Calculated properties

formula & space group & case & functional & result \\
\hline
BaGd2O4 & Fd-3m & - & DFT-PBEsol & a-axis length 10.01 Å \\
Al$_{3}$As$_{2}$Sb & Pmn2$_{1}$, no. 31 & silicon dopant on an aluminum site (Si$_{Al}$) (next to 4 As), 1/12 substitution & DFT-r2SCAN & a-axis length 4.169 Å; lattice parameter b 12.40 Å; lattice parameter c 5.767 Å; mean dopant-site bond length (CN = 4) 2.458 Å; lattice volume change on a per-atom basis -0.308 % \\
lanthanum rhodium silicide LaRhSi & P2$_{1}$3, no. 198 & tin dopant on a silicon site (Sn$_{Si}$), 1/8 substitution & DFT-r2SCAN & a-axis length 6.445 Å; mean dopant-site bond length (CN = 3) 2.570 Å; lattice volume change on a per-atom basis 2.500 % \\
CdZn$_{3}$S$_{2}$Se$_{2}$ & Amm2, no. 38 & arsenic dopant on a sulfur site (As$_{S}$) (next to 2 Cd and 2 Zn), x_As = 25% & DFT-r2SCAN & a-axis length 4.001 Å; lattice parameter b 8.086 Å; lattice parameter c 11.32 Å; mean dopant-site bond length (CN = 4) 2.468 Å; lattice volume change on a per-atom basis 1.520 % \\